## breaking of the titanium-oxygen (Ti-O) bond of the TiO2 model cluster Ti(OH)3-OTi(OH)3 by ethanedioic acid in water, 3 additional explicit water molecules, 1 M etchant, pathway in which the metal first binds the incoming group
ωB97M-V/SMD//B3LYP-D4 results
remark: this method missed its lab check; includes the metal's uptake of water; the metal may hold too few waters; forms with a further bridge, which can be much lower, were left out
Gibbs free energy of the reactant complex relative to the separated reactants at 25 °C: -18.3 kJ mol⁻¹
ΔG‡(TS1) vs. separated reactants (Ti–O formation, 25 °C): 7.4 kJ mol⁻¹
Gibbs free energy of the first intermediate (bond intact, new non-water ligand on the metal) relative to the separated reactants at 25 °C: -34.4 kJ mol⁻¹
relative free energy of the bond-intact second intermediate bearing a new non-aqua ligand on the metal (25 °C, sum of isolated reactants set to zero): -80.8 kJ mol⁻¹
ΔG‡ for Ti-O bond cleavage via TS3 measured from the separated reactants at 25 °C: -29.8 kJ mol⁻¹
relative Gibbs energy of the post-reaction complex (25 °C, separated reactants as zero): -54.7 kJ mol⁻¹

## wet-etch step in which aqueous F⁻ breaks the Sn-N bond of SnF3-NHSn(OH)3 (a surface cluster model of surface-oxidized tin nitride), 3 additional explicit water molecules, 1 M etchant, pathway in which the metal first binds the incoming group
PBE0-D3(BJ)/SMD//B3LYP-D4 results
remark: this method missed its lab check; includes the metal's uptake of water; the metal may hold too few waters; forms with a further bridge, which can be much lower, were left out
Gibbs free energy of the reactant complex relative to the separated reactants at 25 °C: -151.0 kJ mol⁻¹
ΔG‡(TS1) vs. separated reactants (Sn–F formation, 25 °C): -113.9 kJ mol⁻¹
Gibbs energy with respect to the infinitely separated reactants of the intermediate with the bond intact and a new group other than water coordinated to the metal at 25 °C: -188.9 kJ mol⁻¹
ΔG(TS2) relative to separated reactants at 25 °C, Sn–O forms and Sn–N breaks: -77.4 kJ mol⁻¹
relative Gibbs energy of the post-reaction complex (25 °C, separated reactants as zero): -187.9 kJ mol⁻¹

## aqueous-phase oxidation of the germanium–silicon bond in GeH3-SiH3 (a model cluster for SiGe) using H2O2 as the oxidant along with HF, stepwise oxidation by 1 molar preassociated etchant with 3 added explicit waters
r2SCAN-D4/SMD//B3LYP-D4 results
remark: this method missed its lab check
Gibbs free energy of the reactant complex relative to the separated reactants at 25 °C: 24.6 kJ mol⁻¹
ΔG of the pre-cleavage intermediate measured from the separated reactants at 25 °C: 94.8 kJ mol⁻¹
Gibbs energy of the second transition state relative to the separated reactants (Ge-O forms, Ge-Si breaks, O-O breaks and 2 H transfers, 25 °C): 86.4 kJ/mol
relative Gibbs energy of the post-reaction complex (25 °C, separated reactants as zero): -402.8 kJ mol⁻¹

## aqueous Si–O hydrolysis (cluster: Si(GeH3)3-OH, model for: SiGe, reagent: H2O, assisting species: H3PO4), 3 additional explicit water molecules, 1 M etchant, associative mechanism
r2SCAN-D4/SMD//B3LYP-D4 results
remark: this method missed its lab check
Gibbs free energy of the reactant complex relative to the separated reactants at 25 °C: 8.7 kJ mol⁻¹
free energy of TS1 with respect to the isolated reactants at 25 °C (Si–O formation with 2 H transfers): 79.4 kJ mol⁻¹
Gibbs energy of the addition intermediate at 25 °C measured from the isolated reactants: 79.6 kJ mol⁻¹
ΔG‡ of TS2 (Si–O scission with 2 H transfers, 25 °C) measured from the separated reactants: 78.5 kJ mol⁻¹
relative Gibbs energy of the post-reaction complex (25 °C, separated reactants as zero): 15.2 kJ mol⁻¹

## Si–N scission of a water-solvated silicon nitride cluster (Si(OH)2F-NHSiH3) by H3PO4 in combination with the H3O⁺ cation, microsolvated by 3 additional H2O, c(preassociated etchant) = 1 mol/L, associative path
PBE0-D3(BJ)/SMD//B3LYP-D4 results
remark: this method missed its lab check
Gibbs free energy of the reactant complex relative to the separated reactants at 25 °C: 17.0 kJ mol⁻¹
ΔG‡(TS1) vs. separated reactants (Si–O formation, 25 °C): 28.2 kJ mol⁻¹
Gibbs energy of the addition intermediate at 25 °C measured from the isolated reactants: 4.7 kJ mol⁻¹
ΔG‡ of TS2 (Si–N scission with 2 H transfers, 25 °C) measured from the separated reactants: 22.3 kJ mol⁻¹
relative Gibbs energy of the post-reaction complex (25 °C, separated reactants as zero): -42.3 kJ mol⁻¹

## Si–N bond cleavage in SiF3-N(SiH3)2 (silicon nitride cluster model) via acid hydrolysis with aqueous H3O⁺, 1 extra explicit H2O, 1 M etchant, associative mechanism
DLPNO-CCSD(T)/CBS//B3LYP-D4 plus ωB97M-V/SMD solvation results
remark: this method missed its lab check; with so few waters the separated reactants lie too high, so the etchant seems too reactive
Gibbs free energy of the reactant complex relative to the separated reactants at 25 °C: 34.9 kJ mol⁻¹
ΔG‡(TS1) vs. separated reactants (Si–O formation, 25 °C): 86.8 kJ mol⁻¹
free energy of intermediate 1 (adduct) at 25 °C with respect to the separated reactants: 79.4 kJ mol⁻¹
Gibbs free energy of the second transition state (H transfer) relative to the separated reactants at 25 °C: 93.4 kJ mol⁻¹
second-intermediate free energy referenced to the free reactants (adduct, 25 °C): 40.4 kJ mol⁻¹
relative Gibbs energy of TS3 (Si-N scission and H transfer, 25 °C, separated reactants = 0): 58.6 kJ mol⁻¹

## rupture of the Ti–O linkage of TiF3–OSi(OH)3 (a molecular model of titanium silicate) on reaction with H3PO4 in water, 3 additional explicit water molecules, 1 M etchant, pathway in which the metal first binds the incoming group
LC-ωPBE-D3(BJ)/SMD//B3LYP-D4 results
remark: this method missed its lab check; includes the metal's uptake of water; the metal may hold too few waters; forms with a further bridge, which can be much lower, were left out
Gibbs free energy of the reactant complex relative to the separated reactants at 25 °C: -28.8 kJ mol⁻¹
ΔG‡(TS1) vs. separated reactants (Ti–O formation, 25 °C): -5.7 kJ mol⁻¹
Gibbs free energy of the first intermediate (bond intact, new non-water ligand on the metal) relative to the separated reactants at 25 °C: -44.2 kJ mol⁻¹
Gibbs free energy of the second transition state (H transfer) relative to the separated reactants at 25 °C: -25.9 kJ mol⁻¹
relative free energy of the bond-intact second intermediate bearing a new non-aqua ligand on the metal (25 °C, sum of isolated reactants set to zero): -29.3 kJ mol⁻¹
ΔG‡ for Ti-O bond cleavage via TS3 measured from the separated reactants at 25 °C: 3.1 kJ mol⁻¹

## aqueous Ge–Si hydrolysis (cluster: Ge(OH)3-SiH3, model for: SiGe, reagent: H2O, assisting species: H3PO4), reactants plus 3 explicit H2O, etchant conc. 1 M, direct non-adduct route
ωB97M-V/C-PCM//B3LYP-D4 results
remark: this method missed its lab check
Gibbs free energy of the reactant complex relative to the separated reactants at 25 °C: 13.2 kJ mol⁻¹
ΔG(TS) vs. isolated reactants at 25 °C (Ge–O formation, Ge–Si scission, 3 H transfers): 191.5 kJ mol⁻¹
relative Gibbs energy of the post-reaction complex (25 °C, separated reactants as zero): -4.5 kJ mol⁻¹

## Al-O hydrolysis step in acidic wet etching of Al2O3 (modeled by the AlCl2(H2O)-OAl(OH)2(H2O) cluster) with aqueous H3O⁺, 3 more waters included explicitly, 1 mol dm⁻³ etchant, proceeds by hydrolysis
PBE0-D3(BJ)/SMD//B3LYP-D4 results
remark: this method missed its lab check; includes the metal's uptake of water; the metal may hold too few waters; forms with a further bridge, which can be much lower, were left out
Gibbs free energy of the reactant complex relative to the separated reactants at 25 °C: -32.4 kJ mol⁻¹
ΔG(separated reactants → TS) at 25 °C for Al–O rupture: -2.3 kJ mol⁻¹
relative Gibbs energy of the post-reaction complex (25 °C, separated reactants as zero): -16.8 kJ mol⁻¹

## aqueous cleavage of the Si-C bond of SiF3-CH=CH2 (a cluster model of a low-k film, as made or after a plasma) by water, associative route in pure H₂O, 3 explicit waters in addition to the reactants
LC-ωPBE-D3(BJ)/SMD//B3LYP-D4 results
remark: this method missed its lab check
Gibbs free energy of the reactant complex relative to the separated reactants at 25 °C: 31.1 kJ mol⁻¹
ΔG‡(TS1) vs. separated reactants (Si–O formation, 25 °C): 34.2 kJ mol⁻¹
free energy of intermediate 1 (adduct) at 25 °C with respect to the separated reactants: 19.2 kJ mol⁻¹
Gibbs free energy of the second transition state (H transfer) relative to the separated reactants at 25 °C: 18.2 kJ mol⁻¹
second-intermediate free energy referenced to the free reactants (adduct, 25 °C): 19.0 kJ mol⁻¹
Gibbs energy of the third transition state relative to the separated reactants (Si-O forms, Si-C breaks and 2 H transfers, 25 °C): 114.8 kJ/mol

## the aqueous cleavage of the Si-O bond of SiH(GeH3)2-OH (a cluster model of SiGe) by HF, 3 further explicit waters, etchant at 1 mol/L, associative path
LC-ωPBE-D3(BJ)/SMD//B3LYP-D4 results
remark: this method missed its lab check
Gibbs free energy of the reactant complex relative to the separated reactants at 25 °C: 16.0 kJ mol⁻¹
free energy of TS1 with respect to the isolated reactants at 25 °C (Si–F formation with 2 H transfers): 55.0 kJ mol⁻¹
Gibbs energy of the addition intermediate at 25 °C measured from the isolated reactants: 60.3 kJ mol⁻¹
ΔG‡ of TS2 (Si–O scission with 2 H transfers, 25 °C) measured from the separated reactants: 57.6 kJ mol⁻¹
relative Gibbs energy of the post-reaction complex (25 °C, separated reactants as zero): 14.1 kJ mol⁻¹

## the aqueous cleavage of the Si-O bond of SiF3-OGa(OH)2(H2O) (a cluster model of a silicate of Ga) by HF with H3O⁺, 3 further explicit waters, etchant at 1 mol/L, its parts already together, associative path
r2SCAN-D4/SMD//B3LYP-D4 results
remark: this method missed its lab check; includes the metal's uptake of water; the metal may hold too few waters; forms with a further bridge, which can be much lower, were left out
Gibbs free energy of the reactant complex relative to the separated reactants at 25 °C: -54.6 kJ mol⁻¹
ΔG‡(TS1) vs. separated reactants (Si–F formation, 25 °C): -33.6 kJ mol⁻¹
free energy of intermediate 1 (adduct) at 25 °C with respect to the separated reactants: -52.0 kJ mol⁻¹
Gibbs free energy change from the isolated reactants to the second transition state (involving 2 H transfers) at 25 °C: -34.8 kJ mol⁻¹
second-intermediate free energy referenced to the free reactants (adduct, 25 °C): -40.1 kJ mol⁻¹
Gibbs free energy change from the separate reactants to transition state 3 (forming the Si–O bond and transferring H) at 25 °C: -28.4 kJ mol⁻¹

## aqueous-phase rupture of the Si–O linkage in Si(OH)3-OGe(OH)3, a cluster mimicking the oxide on SiGe, by the H2PO4⁻ anion, 3 additional explicit water molecules, 1 M etchant, associative mechanism
LC-ωPBE-D3(BJ)/SMD//B3LYP-D4 results
remark: this method missed its lab check
Gibbs free energy of the reactant complex relative to the separated reactants at 25 °C: -10.1 kJ mol⁻¹
ΔG‡(TS1) vs. separated reactants (Si–O formation, 25 °C): 26.5 kJ mol⁻¹
Gibbs energy of the addition intermediate at 25 °C measured from the isolated reactants: 18.6 kJ mol⁻¹
ΔG‡ of TS2 (Si–O scission with 2 H transfers, 25 °C) measured from the separated reactants: 50.0 kJ mol⁻¹
relative Gibbs energy of the post-reaction complex (25 °C, separated reactants as zero): -1.8 kJ mol⁻¹

## the aqueous cleavage of the Si-O bond of Si(OSiH3)(OH)F-OSiH3 (a cluster model of SiO2) by H3PO4 with H3O⁺, 3 further explicit waters, etchant at 1 mol/L, its parts already together, associative path
ωB97M-V/SMD//B3LYP-D4 results
remark: this method missed its lab check
Gibbs free energy of the reactant complex relative to the separated reactants at 25 °C: 35.5 kJ mol⁻¹
ΔG‡(TS1) vs. separated reactants (Si–O formation, 25 °C): 49.7 kJ mol⁻¹
free energy of intermediate 1 (adduct) at 25 °C with respect to the separated reactants: 45.9 kJ mol⁻¹
Gibbs free energy of the second transition state (H transfer) relative to the separated reactants at 25 °C: 69.1 kJ mol⁻¹
second-intermediate free energy referenced to the free reactants (adduct, 25 °C): 65.9 kJ mol⁻¹
relative Gibbs energy of the post-reaction complex (25 °C, separated reactants as zero): 38.3 kJ mol⁻¹

## B–O bond breaking by HF2⁻(aq) in the B(OH)2-OSi(OH)3 cluster model of borosilicate glass, 2 additional explicit water molecules, 1 M etchant, associative mechanism
DLPNO-CCSD(T)/CBS//B3LYP-D4 plus ωB97M-V/SMD solvation results
remark: this method missed its lab check
Gibbs free energy of the reactant complex relative to the separated reactants at 25 °C: 4.9 kJ mol⁻¹
ΔG‡(TS1) vs. separated reactants (B–F formation, 25 °C): 55.3 kJ mol⁻¹
Gibbs energy of the addition intermediate at 25 °C measured from the isolated reactants: 4.9 kJ mol⁻¹
ΔG‡ of the second TS (B–O scission with H transfer, 25 °C) measured from the separated reactants: 41.1 kJ mol⁻¹
relative Gibbs energy of the post-reaction complex (25 °C, separated reactants as zero): -17.6 kJ mol⁻¹

## aqueous oxidation of the Si-Si bond of SiH(OH)-SiH2 in the ring SiH(OH)(SiH2)3 (a cluster model of amorphous silicon) by H2O2, stepwise oxidation mechanism, 3 additional explicit waters, etchant concentration 1 mol/L
DLPNO-CCSD(T)/CBS//B3LYP-D4 plus ωB97M-V/SMD solvation results
remark: this method missed its lab check
Gibbs free energy of the reactant complex relative to the separated reactants at 25 °C: 28.6 kJ mol⁻¹
Gibbs energy of the addition intermediate at 25 °C measured from the isolated reactants: 70.4 kJ mol⁻¹
ΔG‡ of TS2 measured from the separated reactants at 25 °C (Si–O formation with Si–Si and O–O scission and 4 H transfers): 84.2 kJ mol⁻¹
relative Gibbs energy of the post-reaction complex (25 °C, separated reactants as zero): -539.7 kJ mol⁻¹